1. TaF5 adsorbed at the bare (100) face of cubic TaN, distorted, molecularly adsorbed at 0.65 per nm²: vdW-DF2 (remark: distant slab atoms move, so it may depend on the cell's size; the thin slab distorts; the surface is metastable, as it has a lower form) length of the shortest adsorbate-to-surface Ta-N bond 2.13 Å